Simulation summary

MgBeF4 (Cmcm); r2SCAN+rVV10; energy of formation: -3.68 eV per atom
AlMoO$_{4}$ (C2/m, monoclinic); HSE06; energy of formation: -2.42 eV per atom